Mn5Co6Si [Immm], +1.5% biaxial strain in the (001) plane
functional: PBEsol
volume: 11.2 Å³ per atom

Ba<sub>2</sub>Al<sub>3</sub>GaO<sub>8</sub> [P3]
functional: SG4
volume: 15.0 Å³ per atom

K<sub>2</sub>SnAs<sub>2</sub> [Ibam]
functional: CHGNet 0.3.0+D3(BJ) (machine-learned potential)
volume: 31.4 Å³ per atom

Al5GaN5As [P1], -2.4% biaxial strain in the (001) plane
functional: r²SCAN+D3(BJ)-ATM
volume: 11.7 Å³ per atom

Zr<sub>2</sub>MnCu [Immm], -3% biaxial strain in the (001) plane
functional: PBEsol
volume: 15.7 Å³ per atom

MgPd<sub>5</sub>Sn [P4/mmm]
functional: r2SCAN
volume: 16.9 Å³ per atom

V<sub>4</sub>ZrS<sub>10</sub> [P-3m1], -2% biaxial strain in the (0001) plane
functional: rev-vdW-DF2
volume: 17.3 Å³ per atom

CoPd4Ni2Ag [P4mm]
functional: MACE-MPA-0 (machine-learned potential)
volume: 14.2 Å³ per atom